1. clean (2×2)-reconstructed AlN(000-1) with aluminum adatoms, reaction CBr4(g) → CBr3* + Br* (dissociative adsorption; CBr3 goes to the Al adatom and Br to the N rest atom) at an adatom and the nearest rest atom (bare Al and bare N), in-plane supercell area 1.00 nm²: ωB97M-V//r2SCAN+rVV10 (remark: not checked against measurements) energy change on going from the separated reactants to the product -2.76 eV